Calculations on Mg2Rh3Bi (P-3m1) with r2SCAN yield an elastic constant (C11) of 232 GPa, an elastic constant (C12) of 96.4 GPa, an elastic constant (C13) of 91.3 GPa, an elastic constant (C33) of 241 GPa, an elastic constant (C44) of 54.1 GPa and an elastic constant (C14) of -16.3 GPa.

Calculations on orthorhombic EuF₃ with r2SCAN yield an electrons per atom (filled shells, Eu 5d) of 0.9, a band centre from the valence band top (filled shells, Eu 5d) of -3.37 eV, an electrons per atom (filled shells, Eu 4f) of 6.1, a band centre from the valence band top (filled shells, Eu 4f) of -0.68 eV, an electrons per atom (filled shells, F 2p) of 5.5 and a band centre from the valence band top (filled shells, F 2p) of -2.49 eV.

With r2SCAN, we obtain for Ca₄CuPt₃ (Pmm2, no. 25) a colour CIELAB (L*) of 74, a colour CIELAB (a*) of 2, a colour CIELAB (b*) of -1 and a colour CIELAB (C*) of 2.

With r²SCAN+rVV10, we obtain for VSe2 (C2/m) a net moment of 0.36 μB/atom.

With r2SCAN, we obtain for AmBiCl₂O₂ (P4mm, no. 99) an electron mass (in the ab plane) of 1.5 m_e.

Calculations on Co2RhGa4 (I4/mmm) with r2SCAN yield a field gradient Vzz (Co) of -3.82 ×10²¹ V/m², a field gradient's asymmetry (Co) of 0.76, a quadrupole coupling size (Co) of 38.8 MHz, a highest NQR line (Co) of 7.80 MHz, a field gradient Vzz (Rh) of 2.71 ×10²¹ V/m² and a field gradient's asymmetry (Rh) of 0.00.

With r2SCAN, we obtain for AlCa₂LaN (P4/mmm, no. 123) a volume of 24.5 Å³/atom.

With r²SCAN shifted to the HSE06 gap, we obtain for P₃RbZn₄ (P4/mmm, no. 123) a refractive index at 589 nm (across c) of 3.33 and a refractive index at 589 nm (along c) of 3.20.

With r2SCAN, we obtain for P₂PaPu (R3̄m, no. 166) a site moments (Pa) of -0.18 μB, a site moments (Pu) of 4.72 μB and a site moments (P) of -0.05 μB.

Calculations on O₁₂OsPu₃Rb₂ (P1̄, no. 2) with r²SCAN+U yield a sizes of spin moments (with spin-orbit coupling, Os) of 0.32 μB.

With r2SCAN, we obtain for TmZn₂ (Imma, no. 74) a colour CIELAB (L*) of 79, a colour CIELAB (a*) of 0.00, a colour CIELAB (b*) of 12 and a colour CIELAB (C*) of 12.

With r2SCAN, we obtain for BiHfO₆Sr₂ (P2₁/c, no. 14) a hydrostatic bulk modulus of 138 GPa.

Calculations on Ag₅Ga (C2/m, no. 12) with r2SCAN yield a nearest neighbours (Ag–Ga) of 2.82 Å.

With r2SCAN, we obtain for FeRh₂Sr₂ (C2/c, no. 15) an energy of formation of -0.16 eV/atom.

Calculations on Ba₃MgO₉Ta₂ (P3̄m1, no. 164) with r²SCAN + SOC yield a valence spin splitting of 0.00 meV, a valence spin splitting coefficient α of 0.00 eV Å, a conduction split off energy of 0.33 eV, a conduction spin splitting of 0.00 meV and a conduction spin splitting coefficient α of 0.00 eV Å.

Calculations on CaCl₅RbZn (C2/c, no. 15) with r²SCAN+rVV10 yield a mean Bader basin volume (Rb) of 28.6 Å³, a mean Bader basin volume (Ca) of 13.1 Å³, a mean Bader basin volume (Zn) of 12.6 Å³ and a mean Bader basin volume (Cl) of 35.1 Å³.

Calculations on Fe₄Ti₃Zn (P4/mmm, no. 123) with r2SCAN yield an interband ε2 (0.5 eV) of 75, an interband ε2 (0.75 eV) of 51, an interband ε2 (1 eV) of 35, an interband ε2 (1.25 eV) of 25, an interband ε2 (1.5 eV) of 18 and an interband ε2 (2 eV) of 17.

With r²SCAN+rVV10, we obtain for Cs2Cu2ZrS4 (C222) an electron density of states mass of 0.65 m_e, an effective density of conduction states at 300 K of 1.3e+19 per cm³, a distance to the next conduction band of 0.47 eV, a hole mass of 4.4 m_e, a hole density of states mass of 6.2 m_e and an effective density of valence states at 300 K of 3.8e+20 per cm³.

Calculations on HoCuP2 (P4/nmm) with r2SCAN yield a field gradient Vzz (Cu) of 1.00 ×10²¹ V/m², a field gradient's asymmetry (Cu) of 0.00, a quadrupole coupling size (Cu) of 5.31 MHz and a highest NQR line (Cu) of 2.65 MHz.

Calculations on Ba₄CeO₁₂Zr₃ (Im3̄m, no. 229) with r²SCAN + SOC yield a valence spin splitting of 0.00 meV, a valence spin splitting coefficient α of 0.00 eV Å, a conduction spin splitting of 0.00 meV and a conduction spin splitting coefficient α of 0.00 eV Å.

Calculations on AlLa₂Pt₃Si₄ (P4̄m2, no. 115) with r2SCAN yield a volume of 18.4 Å³/atom.

Calculations on Cd₃MnS₄ (P4̄3m, no. 215) with HSE06 yield a computed least direct gap of 2.34 eV.

With r²SCAN+rVV10 shifted to the HSE06 gap, we obtain for C₁₄H₂₂N₂Sn (Cmcm, no. 63) a computed onset above band gap of 0.53 eV, an onset of direct absorption at 10 per μm of 3.06 eV, a direct absorption at 589 nm of 0.00 per μm and an efficiency of an ideal solar cell 0.5 μm thick by direct absorption of 3.2 %.

With r2SCAN, we obtain for CoFe₃ (Imma, no. 74) a bulk modulus of 195 GPa.